Computed values

Formula	Space group	Case	Method	Remark	A_iso(⁶⁹Ga) [MHz]	Ga-69 dipolar hyperfine constant A_dip (A∥ = A_iso + 2A_dip) [MHz]
wurtzite GaN	P63mc	Mn on Ga's site next to Zn on Ga's site, charge +1, spin 1, about Cs symmetry, nucleus: Ga with 4 N at 1.93 to 2.03 Å, 3.2 Å from the atom with the most spin	HSE06	the isotropic part lacks core polarization	24.0	1.54